DFT results

## ErHO (F-43m)
HSE results
remark: 4f levels left out
calculated energy gap: 5.0 eV

## Rb₃Al₂P₃O₁₂ (No. 36)
HSE results
calculated energy gap: 6.3 eV

## CoCaO₃ (No. 11)
HSE results
calculated energy gap: 2.1 eV

## Be₃ZnO₄ (No. 121)
HSE results
calculated energy gap: 6.4 eV

## Sn₂AgLaTe₄ (No. 10)
HSE results
calculated energy gap: 0.8 eV

## Ag₂Pd₂Ba₇ (No. 44)
r²SCAN results
calculated energy gap: 0.0 eV

## Ca2MnWO6 (P21/c)
HSE results
calculated energy gap: 3.1 eV

## V₃Cl₈ (No. 12)
HSE results
calculated energy gap: 1.1 eV